Computed values

According to GGA-PBEsol, triclinic ordered In0.5Al0.5Se [P-1, #2] has a harmonic mean of the directional hole effective masses of 0.321 m₀, a VRH shear modulus G of 11.99 GPa, a Young's modulus (Voigt–Reuss–Hill average) of 30.44 GPa, a Poisson's ratio (Hill) of 0.269, a polycrystalline longitudinal sound velocity of 2.810 km/s and a polycrystalline shear wave velocity of 1.579 km/s.
At the GGA-PBEsol level, monoclinic CsLiTeBr2Cl4 [C2, #5] (remark: doubtful) shows a harmonic mean of the directional hole effective masses of 4.365 m₀.
According to r2SCAN+D3(BJ), orthorhombic Sc2TiO5 [Cmcm, #63] has a harmonic mean of the directional hole effective masses of 1.416 m₀.
According to PBEsol+D3, Na3Cu3P2Se7S [P1] (remark: doubtful) has a harmonic mean of the directional hole effective masses of 1.016 m₀.
At the GGA-PBEsol level, tetragonal Mg2CdZn2S5 [I-4m2, #119] shows a harmonic mean of the directional hole effective masses of 0.497 m₀, a VRH shear modulus G of 22.55 GPa, a Young's modulus (Voigt–Reuss–Hill average) of 60.73 GPa, a C11 of 104.9 GPa and a C12 of 35.11 GPa.
According to rVV10, monoclinic CaCdI4 [C2/m, #12] has a harmonic mean of the directional hole effective masses of 0.584 m₀, a VRH shear modulus G of 8.33 GPa, a Young's modulus (Voigt–Reuss–Hill average) of 21.65 GPa and a Poisson's ratio (Hill) of 0.300.
At the DFT-LDA level, monoclinic AgGaOS [P2_1/c, #14] shows a harmonic mean of the directional hole effective masses of 1.067 m₀.
At the r²SCAN level, tetragonal Ti2Ni2GaBi [I-42d, #122] shows a harmonic mean of the directional hole effective masses of 0.871 m₀.
According to HSE, orthorhombic ordered In0.75Al0.25As [Fmm2, #42] has a harmonic mean of the directional hole effective masses of 0.134 m₀.
At the rMS-RPBEl level, CuAg2InTiSe4 [P-42m] (remark: doubtful) shows a harmonic mean of the directional hole effective masses of 1.466 m₀.
According to SOGGA11, monoclinic BaAs2P [C2/m, #12] (remark: doubtful: the gap is so narrow that the bands may be inverted) has a harmonic mean of the directional hole effective masses of 0.371 m₀.
According to GGA-PBEsol, RbKAuAs [Ama2] (remark: doubtful) has a harmonic mean of the directional hole effective masses of 1.628 m₀.
At the HSE12 level, monoclinic MgV2Cl6 [C2/m, #12] (remark: not the ground state; doubtful) shows a harmonic mean of the directional hole effective masses of 5.768 m₀.
According to GGA-PBEsol, monoclinic Ta2NbVO10 [Pm, #6] has a harmonic mean of the directional hole effective masses of 1.232 m₀.
At the rVV10 level, a 2D slab of tetragonal VPO5 [P4/nmm, #129] (number of layers: 1) shows a harmonic mean of the directional hole effective masses of 1.708 m₀.
According to TASK, monoclinic ZnCdTaN3 [C2/m, #12] (remark: doubtful) has a harmonic mean of the directional hole effective masses of 0.588 m₀.
According to HISS, monoclinic Pb3STeSe [C2/m, #12] (remark: doubtful) has a harmonic mean of the directional hole effective masses of 0.136 m₀.
According to GGA-PBEsol, monoclinic Be2Zn2TeS3 [Cm, #8] has a harmonic mean of the directional hole effective masses of 0.362 m₀, a VRH shear modulus G of 40.92 GPa, a Young's modulus (Voigt–Reuss–Hill average) of 104.1 GPa, a highest Γ-point phonon frequency of the simulation cell of 580.9 cm^-1, an energy of mixing ΔE_mix (reference states: BeZnTe2 and BeZnS2, both in space group R3m) of 15.45 meV/atom and a Poisson's ratio (Hill) of 0.273.
At the DFT-LDA level, monoclinic GeC7 [Cm, #8] shows a harmonic mean of the directional hole effective masses of 0.567 m₀ and a mixing enthalpy (reference states: Ge and C, both in space group P63/mmc) of 693.1 meV/atom.
At the GGA-PBEsol level, tetragonal KLiCrO4 [I-4, #82] (remark: doubtful) shows a harmonic mean of the directional hole effective masses of 5.582 m₀.
At the TASK level, rhombohedral In2Al3P4Sb [R3m, #160] shows a harmonic mean of the directional hole effective masses of 0.306 m₀.
According to rVV10, a 2D slab of monoclinic HfZrS2Se2 [Cm, #8] (number of layers: 1) has a harmonic mean of the directional hole effective masses of 0.217 m₀.
According to GGA-PBEsol, rhombohedral Mg2GeO4 [R-3, #148] (remark: doubtful) has a harmonic mean of the directional hole effective masses of 3.458 m₀.
At the r²SCAN level, Pb8Cd2SeS5Te4 [Cm] shows a harmonic mean of the directional hole effective masses of 0.326 m₀.